DFT results

- CsMoTeO6 (P312): HSE06 N(E) within ~0.2 eV of E_F 0.158 states/eV per atom
- Fe2CoNi2 (R-3m): BEEF-vdW N(E) within ~0.2 eV of E_F 1.089 states/eV per atom, spin polarization P close to the Fermi level -71.46 %, largest single-site spin moment (m_max) 2.567 μ_B
- VRh4Pt4 (I4/mmm): HISS N(E) within ~0.2 eV of E_F 0.512 states/eV per atom
- ZrNbAlC (P-6m2): r2SCAN N(E) within ~0.2 eV of E_F 0.371 states/eV per atom
- Mo3Co3Al2 (R32), (10-10) surface, 4.0 Å film: r²SCAN+rVV10 N(E) within ~0.2 eV of E_F 1.098 states/eV per atom
- Pd5BiSe2 (I4/mmm): HSE06+D3(BJ) N(E) within ~0.2 eV of E_F 0.355 states/eV per atom
- PtSi2(1 1 0) (Pnnm), 12.3 Å film: HSE12+SOC N(E) within ~0.2 eV of E_F 0.252 states/eV per atom
- NbRh5, film, in (100) orientation,, about 8 Å thick, with Mo for the outermost Nb: r2SCAN N(E) within ~0.2 eV of E_F 1.243 states/eV per atom
- NbCo4Al5(1 1 0) (P4/mmm), 8.0 Å film: optB86b-vdW N(E) within ~0.2 eV of E_F 0.709 states/eV per atom
- BaPtZn(11-20) (P6_3/mmc), 6.6 Å film: PBEsol N(E) within ~0.2 eV of E_F 0.425 states/eV per atom
- Zr2VTe6 (C2/m), two-dimensional (2D) nanosheet, 1 layer: rVV10 N(E) within ~0.2 eV of E_F 0.597 states/eV per atom, spin polarization P close to the Fermi level 67.16 %, largest single-site spin moment (m_max) 1.617 μ_B
- Y3RhPd2In2Sn(0 1 0) (Amm2), 19.7 Å film: PBEsol (remark: doubtful) N(E) within ~0.2 eV of E_F 0.692 states/eV per atom
- ordered CdSn0.5Ge0.5As2 (I-42m): LDA N(E) within ~0.2 eV of E_F 0.131 states/eV per atom
- Ru2Rh2NiAl5, film, in (110) orientation,, about 8 Å thick: LDA N(E) within ~0.2 eV of E_F 0.537 states/eV per atom
- Sr2CaAg3 (P-3m1), (11-20) surface, 8.0 Å film: PBEsol N(E) within ~0.2 eV of E_F 0.740 states/eV per atom
- TiCo3, (0001) film, about 8 Å thick, with Mn for the outermost Ti: BEEF-vdW N(E) within ~0.2 eV of E_F 1.224 states/eV per atom, spin polarization P close to the Fermi level -30.87 %, largest single-site spin moment (m_max) 2.586 μ_B